Simulation summary

Calculations on the (011) surface of Sb4Se3S3 in Pmc21 (ending in S over S, from the bulk band edges) with HSE06 yield an ionization energy of 6.23 eV.
Calculations on M'-DyTaO4 (11-1) (terminated by O over 2 O, from the bulk band edges) with HSE06 (remark: 4f levels left out) yield an ionization energy of 8.28 eV.
With HSE06, we obtain for Ga2 Se1 Si1 (110) in No. 122 (terminated by Ga over SiSe, from the bulk band edges) an ionization energy of 5.41 eV.
Calculations on C2H6N4O4PRb (010) in No. 43 (terminated by H (out of NH) over NH (out of NH2), CO, O, H (out of NH2), NH, RbP, N (out of NH) and NH2, from the bulk band edges) with HSE06 yield an ionization energy of 6.60 eV.
With HSE06, we obtain for As4 Be1 Cd1 Si2 (101) in No. 82 (terminated by Cd over As, from the bulk band edges) an ionization energy of 5.19 eV.
Calculations on the (100) surface of CsUVO6 in P21/c (ending in Cs over O, from the bulk band edges) with HSE06 yield an ionization energy of 5.57 eV.
With r2SCAN+U, we obtain for Ca3 Mo2 O7 (110) in No. 9 (terminated by O (out of CaO) over Ca (out of CaO) and MoO3, from the bulk band edges) an ionization energy of 3.98 eV.
Calculations on the (001) surface of Sr2Ag(AsO4)2 in C2/m (ending in O over O and Sr, from the bulk band edges) with HSE06 yield an ionization energy of 7.11 eV.
Calculations on Be1 Cd1 P4 Sn2 (001) in No. 82 (terminated by a half-occupied layer of P over CdSn, from the bulk band edges) with r2SCAN yield an ionization energy of 5.38 eV.
With HSE06, we obtain for the (10-11) surface of CaCd2P2 in P-3m1 (ending in Cd over P, from the bulk band edges) an ionization energy of 4.25 eV.
Calculations on the (10-11) surface of Sc6WO12 in R-3 (ending in 2 O over Sc, from the bulk band edges) with HSE06 yield an ionization energy of 7.93 eV.
With HSE06, we obtain for Ag2 Ge1 Hg1 S1 Te3 (110) in No. 8 (terminated by a half-occupied layer of Te over Ag, from the bulk band edges) an ionization energy of 5.76 eV.
Calculations on Bi4 F2 O1 Sr8 (101) in No. 139 (terminated by a half-occupied layer of SrO over Sr, from the bulk band edges) with HSE06 yield an ionization energy of 2.82 eV.
With HSE06, we obtain for the (010) surface of Ba2YGaTe5 in Cmc21 (ending in half a plane of Te over Te, from the bulk band edges) an ionization energy of 5.77 eV.
Calculations on F4 Fe1 Sn1 (101) in No. 2 (terminated by a half-occupied layer of Fe over F, from the bulk band edges) with r2SCAN+U yield an ionization energy of 4.98 eV.
Calculations on Ag1 F6 Sb1 Se2 (100) in No. 15 (terminated by AgF2 over F, from the bulk band edges) with HSE06 yield an ionization energy of 8.48 eV.
With HSE06, we obtain for Ba1 Cl1 O3 V1 (100) in No. 62 (terminated by Ba over O, from the bulk band edges) an ionization energy of 6.12 eV.
With HSE06, we obtain for Cr1 F6 W1 (01-12) in No. 148 (terminated by F over 2 F, from the bulk band edges) an ionization energy of 5.83 eV.
Calculations on Ba3 In2 P4 (110) in No. 15 (terminated by Ba over P, from the bulk band edges) with HSE06 yield an ionization energy of 3.37 eV.
With HSE06, we obtain for As3 In4 P1 (010) in No. 25 (terminated by InAs over InAs and InP, from the bulk band edges) an ionization energy of 5.22 eV.
With r2SCAN, we obtain for the (111) surface plane of popovite (Cu5O2(AsO4)2) (terminated by O over O, from the bulk band edges) an ionization energy of 7.38 eV.
Calculations on the (010) surface of ZrO2 in Pca21 (ending in O over Zr, O and O, from the bulk band edges) with HSE06 yield an ionization energy of 8.41 eV.
With r2SCAN+U, we obtain for O4 Sn1 V1 (010) in No. 65 (terminated by O over SnVO2, from the bulk band edges) an ionization energy of 6.33 eV.
Calculations on the (10-1) surface of Sr4Te3Se in P2/c (ending in Sr4Te3Se over Sr4Te3Se, from the bulk band edges) with r2SCAN+rVV10 yield an ionization energy of 4.65 eV.
Calculations on the (110) surface of Gd3Y13O24 in C2 (ending in O over GdO, from the bulk band edges) with r2SCAN yield an ionization energy of 5.13 eV.
With r2SCAN, we obtain for the (101) surface of AgZn2GaS4 in I-42m (ending in half a plane of Ag over S, from the bulk band edges) an ionization energy of 6.04 eV.
Calculations on the (001) surface of CaAgPO4 in Cmcm (ending in half a plane of Ca over O, from the bulk band edges) with HSE06 yield an ionization energy of 5.27 eV.
Calculations on 21R-SiC (10-11) (terminated by C over Si, C, Si and C, from the bulk band edges) with r2SCAN yield an ionization energy of 5.93 eV. In the lab, SiC (phase not stated) shows an ionisation energy of 6.5 eV (approximate value).
With r2SCAN, we obtain for Ga1 N1 O1 Zn1 (110) in No. 29 (terminated by ZnO over ZnO, from the bulk band edges) an ionization energy of 5.96 eV.
With HSE06, we obtain for the (110) surface of K4OBr2 in I4/mmm (ending in half a plane of K over K2OBr2, from the bulk band edges) an ionization energy of 2.46 eV.
Calculations on Ca2 Cr1 Hf1 O6 (10-1) in No. 14 (terminated by O over O and O, from the bulk band edges) with HSE06 yield an ionization energy of 6.70 eV.
Calculations on Ge1 S8 V4 (110) in No. 119 (terminated by 2 S over 2 S and 2 V, from the bulk band edges) with r2SCAN yield an ionization energy of 5.29 eV.